Computed values

CO2 (carbon dioxide) (R-3m), at 6 GPa by HSE06+D3 -> computed smallest direct gap 9.374 eV